| compound | symmetry | system | theory | remark | result |
|---|---|---|---|---|---|
| isolated system of one neutral cobalt atom and one neutral bromine atom | - | lowest electronic state found, classical scattering by the repulsive part of the potential, Co striking Br at rest, by laboratory energy | scalar-relativistic r2SCAN | not checked against measurements | stopping cross section due to elastic nuclear collisions at 174 eV 311 eV Å²; stopping cross section due to elastic nuclear collisions at 521 eV 594 eV Å²; stopping cross section due to elastic nuclear collisions at 1738 eV 1090 eV Å²; stopping cross section due to elastic nuclear collisions at 5213 eV 1650 eV Å² |
| amorphous indium gallium zinc oxide with an atomic ratio of In:Ga:Zn = 3:1:2 | - | In atom (bonded to 6 O; 3.98 Å from the defect) at an O vacancy (charge +2; the missing O was bonded to 1 In, 1 Ga and 2 Zn; nearest metals Zn at 2.3 Å, In at 2.7 Å, Zn at 2.7 Å, Ga at 2.9 Å and Ga at 3.3 Å) | HSE06 on r2SCAN geometries | such values missed their lab check, which had only other elements; a learned potential made the glass | ¹¹⁵In quadrupolar coupling constant C_Q 320 MHz |
| exit-channel complex of the gas-phase GaF3 + H → GaF2 + HF abstraction | - | doublet | ωB97X-D3(BJ) | - | entropy with respect to the infinitely separated reactants (298 K, 1 bar) -67.7 J/(mol K); sum of Hirshfeld atomic charges Σq over the fragment from reactant 1 -0.20 e; net spin population on the first reactant fragment 1.00 |
| aqueous Ga-O scission with NH3 as the etching species (Ga(OH)2(H2O)-OGa(OH)2(H2O) cluster for Ga2O3) | - | 3 further explicit waters, etchant at 1 mol/L, a path on which the metal first binds the new group | r2SCAN-D4/SMD//B3LYP-D4 | this method missed its lab check; the metal has fewer neighbors than in many solids, so may react far more easily than its film; the metal may hold too few waters; ωB97M-V's barriers on metals are below measured ones; forms with a further bridge, which can be much lower, were left out | maximum Gibbs energy rise from the reactants or any minimum to a later transition state at 25 °C 39.8 kJ/mol; log10 of the reaction rate per bond in 1/s from the Eyring equation at 25 °C with 1 M etchant 5.8 |
| gas-phase dissociative ionization e⁻ + SnMe3(SiCl3) → SnMe2(SiCl3) + CH3⁺ + 2 e⁻ | - | - | r2SCAN-D4//ωB97X-D3(BJ) | not checked against measurements | minimum energy thermochemically required for the reaction at 0 K 12.78 eV |
| Ru | P63/mmc | Li migration by the vacancy mechanism, on Ru's site, paired with a vacancy of Ru | r2SCAN | - | Bader charge on Li at the saddle point 0.82 e; magnetic moment of Li at the transition state 0.0 μ_B; relaxation volume ΔV_rel at the transition state -4.5 Å^3; minimum Li-Ru distance at the transition state 2.39 Å |
| amorphous Si3N4 with 4.3 NH2 and 4.3 NH per nm², carrying the product of Mo(cht)(CO)3 → Mo(cht)(CO)2* + CO | - | H2 adsorbed, 1.16 nm² cell | transition-state theory on ωB97M-V//r2SCAN+rVV10 | not checked against measurements; one patch of a glass that a learned potential made; the slab has a lower form | log10[k_des,mol (s⁻¹)] at 350 °C 13.1; log10[k_des,mol (s⁻¹)] at 450 °C 13.1 |
| amorphous InGaZnO4 | - | nearest metal to an H on metal at interstitial H (charge -1) | LAK ΔSCF on r2SCAN geometries | not checked against measurements; a learned potential made the glass; without the cell's charged background, about 0.2 eV higher per unit of positive charge; some sites aren't minima in HSE06; some sites include a lasting rearrangement of the glass; most sites probably have a lower form | Ga 2p ⟨ΔE_b⟩ over 17 Ga sites (zero at the mean Ga binding energy of the film without defects) -0.18 eV; minimum Ga 2p core-level binding-energy shift over 17 Ga sites (relative to the Ga mean in the defect-free film) -0.49 eV; XPS binding-energy shift of Ga 2p from the gallium average in the defect-free film (highest value among 17 sites where the probed atom is Ga) 0.48 eV; average Ga 2p BE shift for the 8 sites with 3 O and 1 H nearest neighbors (vs. the Ga mean in the defect-free film) -0.09 eV; average Ga 2p BE shift for the 7 sites with 4 O and 1 H nearest neighbors (vs. the Ga mean in the defect-free film) -0.24 eV |
| surface reaction SiHI* → SiI* + H* on the Si-terminated IrSi(011) surface (axes b < a < c) | - | - | harmonic transition-state theory on optB88-vdW//rev-vdW-DF2 | the same calculation in rev-vdW-DF2 missed its lab check on barriers; an adsorbate has partly split; the saddle has no imaginary mode on a rigid slab | log10 of the site-normalized backward rate constant in s⁻¹ at unit coverages, 300 °C 10.0 |
| α-cristobalite SiO2(101) with 4.9 Q³ silanols/nm² | - | C atom (in C2H6GaO; bonded to 2 H, C and Ga) of the adsorbed product of the step O-GaEt2* + H2O → O-GaEt(OH)* + C2H6 (earlier: GaEt3 binds at O-H and loses Et as C2H6), coverage 0.61 per nm² | r2SCAN+rVV10 | the product may have lower forms | bonded C–H distance 1.09 Å; bond length d(C-C) 1.53 Å; bonded C–Ga distance 1.95 Å; height along the surface normal, measured from the adsorbate-free slab's topmost heavy atom 2.2 Å |
| the aqueous half-reaction [Sn(C6H4O2)(OH)2(H2O)2] + 2 e⁻ ⇌ [Sn(C6H4O2)(OH)2]²⁻ + 2 H2O | - | ligand, in any protonation state: catecholate | ωB97M-V/C-PCM//B3LYP-D4 with no outer waters and a literature proton hydration energy | the same calculation in ωB97M-V/SMD missed its lab check | standard reduction potential on the SHE scale -0.48 V |
| reaction Mo((CH3)3CN)2(N(CH3)2)(NH)* → Mo((CH3)3CN)2(HN(CH3)2)N* on Mo/N-terminated β-Mo2N(001) | - | - | rev-vdW-DF2 | this method puts whole depositions too far uphill; the program warned about an electronic state | energy of reaction with all species adsorbed separately 1.33 eV |
| surface reaction RhCl(ads) → Rh(ads) + Cl(ads) on Rh(211) | - | - | harmonic transition-state theory on RPBE//rev-vdW-DF2 | - | log10 k_f(200 °C) in s⁻¹ 10.7; log10 k_f(300 °C) in s⁻¹ 11.0; log10 k_f(400 °C) in s⁻¹ 11.3; log10 of the site-normalized backward rate constant in s⁻¹ at unit coverages, 300 °C 9.9 |
| SiO2 on Si(001) (model 2) | - | O atom (bonded to 2 Si at 1.62 Å with an angle of 132°; 3.2 Å from the defect's centre; 4.8 Å into the amorphous SiO2 from the interface) at interstitial H (charge -1; 3.8 Å into the amorphous SiO2 from the interface) in a stack | r2SCAN ΔSCF on HSE06 geometries | atoms' shifts narrowly missed their lab check; one small model of the interface | change in the same atom's O 1s binding energy on introducing the defect -0.51 eV |
| 2H-molybdenum disulfide | - | O(S)–Va(S) complex, 2H polytype, at the measured lattice, charge 0, atom: Mo with 1 O at 2.04 Å and 4 S at 2.39 to 2.40 Å, 2.0 Å from the defect | PBEsol ΔSCF on r2SCAN geometries | such values missed their lab check, which had only other elements; less sure, as charge may have moved towards the hole | Mo 3d core-electron binding energy shift (ΔCEBE) relative to the pristine lattice 0.07 eV |
| reaction Ta((CH3)3CN)(N(CH3)2)3* → Ta((CH3)3CN)(N(CH3)2)2* + N(CH3)2* on Al-terminated Al3Ta(110) | - | - | r2SCAN+rVV10//rev-vdW-DF2 | this method puts whole depositions too far uphill | energy of reaction with all species adsorbed separately -0.63 eV |
| Cu on Ru's site in amorphous Ru72B28 | - | mean over sites | RPBE on r2SCAN geometries | the same calculation in r2SCAN missed its lab check; a learned potential made the glass; some hops differ from the host atom's; sites were chosen for an easy hop of the host's atom | ΔQ relative to Ru self-diffusion (ΔE_m − E_b, vacancy mechanism, E_b > 0 for attraction) -0.40 eV |
| Si–N bond cleavage by F⁻ in the silicon nitride cluster model Si(OH)3-NH2 in aqueous solution | - | 2 further explicit waters, etchant at 1 mol/L, associative path | LC-ωPBE-D3(BJ)/SMD//B3LYP-D4 | this method missed its lab check; the change with temperature is unreliable; ωB97M-V's Si-N barriers are far below those from measured etch rates | log10 of the reaction rate per bond in 1/s from the Eyring equation at 80 °C with 1 M etchant 5.2 |
| AlPt | P213 | freestanding 1.69 nm (111) film, 24 atomic layers, unlike faces with the top one Pt-terminated and cut 0.87 Å above the next Al layer, 300 K, current along [10-1], by projection on atomic spheres | r2SCAN | - | G_layer/G_total (ballistic, layer 13 from the top, Pt) 2.3 %; G_layer/G_total (ballistic, layer 14 from the top, Al) 1.0 %; G_layer/G_total (ballistic, layer 15 from the top, Pt) 7.0 %; G_layer/G_total (ballistic, layer 16 from the top, Al) 0.2 %; G_layer/G_total (ballistic, layer 17 from the top, Pt) 2.6 %; G_layer/G_total (ballistic, layer 18 from the top, Al) 1.0 % |
| magnesium oxide | - | H(i)–H(i) complex, charge +1, spin 1/2, about D2h symmetry, nucleus: Mg with 2 H at 1.91 Å and 4 O at 1.95 to 2.07 Å, 2.51 Å from the atom with the most spin, mean of 2 alike | PBEsol on HSE06 geometries | this charge is never the stable one; the isotropic part lacks core polarization | isotropic HFCC of magnesium-25 -20.0 MHz; magnesium-25 anisotropic HFCC b defined by A∥ = a_iso + 2b -1.66 MHz |
| the gas-phase abstraction SiH3N(CH3)2 + NH2 → SiH2N(CH3)2 + NH3 | - | - | transition-state theory with Eckart tunneling on PBE0-D3(BJ)//ωB97X-D3(BJ) | - | log₁₀[k_∞(100 °C)/(cm³ molec⁻¹ s⁻¹)] -12.8; log₁₀[k_∞(200 °C)/(cm³ molec⁻¹ s⁻¹)] -12.8; log₁₀[k_∞(300 °C)/(cm³ molec⁻¹ s⁻¹)] -12.8; log₁₀[k_∞(400 °C)/(cm³ molec⁻¹ s⁻¹)] -12.8 |
| oxygen vacancy in TaN(001)/a-HfO2/TaN(001) stack (+4.8 O/nm²) | - | 6.1 Å from the electrode's outer plane at interface 2, in the amorphous HfO2, at a site bonded to 3 Hf, 8.0×10¹³ per cm² | r2SCAN | one site in one model | defect charge state with E_F aligned to the electrode Fermi level 2 e; electrons donated by the defect to the electrode (Bader) 0.98; smallest Hf-Hf separation across the vacancy 3.37 Å |
| zircon-type hafnium silicate | - | point defect Va(O), charge -3, spin 1/2, about Cs symmetry, nucleus: Hf with 7 O at 2.09 to 2.38 Å and 1 Hf at 3.06 Å, 3.06 Å from the atom with the most spin | HSE06 | hardly checked against measurements for such a metal; the state is in doubt; the orbital term is left out, and may be large; the isotropic part lacks core polarization | smallest-magnitude principal value of the ¹⁷⁷Hf hyperfine tensor -18.4 MHz; ¹⁷⁷Hf principal hyperfine coupling constant (middle by magnitude) -20.3 MHz; ¹⁷⁷Hf principal hyperfine coupling constant (largest in magnitude) -25.5 MHz |
| ordered Hf0.5Zr0.5O2 | Pc | N(O)–Va(O) complex, polar orthorhombic phase, Hf and Zr in alternate (001) planes, charge 0, spin 1/2, on the O site with 1 Hf and 2 Zr at a mean 2.11 Å and the O site with 2 Hf and 2 Zr at a mean 2.19 Å, about C1 symmetry, nucleus: Zr with 5 O at 2.04 to 2.26 Å and 1 N at 2.07 Å, 3.93 Å from the atom with the most spin | r2SCAN on HSE06 geometries | the isotropic part is numerically unsure by about 3 MHz; the isotropic part lacks core polarization; in a test radical the isotropic part was over 25% off the all-electron value | ⁹¹Zr isotropic hyperfine coupling constant -16.0 MHz |
| HfO2 in the polar orthorhombic Pca2_1 phase | - | (101) film at +1% biaxial strain | r2SCAN+rVV10 | - | Bader charge of Hf (average) 2.74 e; Bader charge of O (average) -1.37 e |
| gas-phase dissociation SnH2(NHMe2) → SnH(NHMe2) + H | - | - | r2SCAN-D4//ωB97X-D3(BJ) | not checked against measurements | bond dissociation energy D_0 2.71 eV |
| pristine α-Al2O3(0001) | - | C atom (bonded to H, 2 C and Co; one of 5 alike) of intact adsorbed CoCp(CO)2, coverage 0.73 per nm² | PBEsol ΔSCF on r2SCAN+rVV10 geometries | its lab check passed, but had no case like this | C 1s XPS peak position on a binding-energy scale zeroed at the adsorbate-free surface's vacuum level and calibrated with one measured line 290.96 eV |
| gas-phase reaction [ZnEt2]2 → 2 ZnEt2 | - | - | ωB97M(2)//PBE0-D3(BJ) | not checked against measurements; the dimer is a loose pair | dissociation enthalpy at 298 K 25.6 kJ/mol |
| Mg placed in a single Ti vacancy 1.3 Å below the γ-TiAl(110) surface with Al termination | - | indices of the four-atom cell | r2SCAN+rVV10 on rescaled rev-vdW-DF2 geometries | the same calculation in rev-vdW-DF2 missed its lab check on pure metals; the slab may have a lower magnetic state | E_sub (Mg replacing Ti, solid Mg and Ti as references) 0.79 eV; energy of the impurity at this site relative to the same kind of site 4.2 Å deep (negative means more stable here) -0.09 eV |
| interstitial H near the SiO2/4H-SiC interfaces on both polar faces | - | 1.1 Å into the amorphous SiO2 from interface 2, the C face, (000-1), of 4H-SiC against SiO2, bonded to 1 O at charge +1, bonded to 1 O at charge -1 | HSE06 | one site in one model; the H stays a proton, with its electrons on the stack's own atoms; its depth differs with its charge | total spin moment in charge state -1 0.00 μ_B; shortest interatomic distance from the H atom to a bonded neighbour, O, charge state -1 0.960 Å; IAO atomic charge of H for the defect in charge state -1 0.40 e |
| bare W(110) surface | - | ordered monolayer of the carboxylic acid C7H6O2 (R-COOH → RCOO* + ½ H2, R = phenyl), 4.04 molecules per nm², 2 per cell | BEEF-vdW on rev-vdW-DF2 geometries | this kind of calculation missed its lab check; such changes were mostly too negative | Φ_coated − Φ_uncoated -1.90 eV |
| amorphous Si2N2O with 1.7 NH2, 3.4 OH and 3.4 NH per nm² | - | reaction NH2* + aniline → NHPh* + NH3, 1.18 nm² cell, gas at 10 Pa | transition-state theory on rev-vdW-DF2//r2SCAN+rVV10 | not checked against measurements; its edge-sharing tetrahedra may be unusually reactive; one patch of a glass that a learned potential made; the slab has a lower form | Arrhenius activation energy for desorption of the gaseous product at 250 °C 0.26 eV; decadic logarithm of the rate constant for release of the gaseous product from the surface in s⁻¹ at 250 °C 12.3 |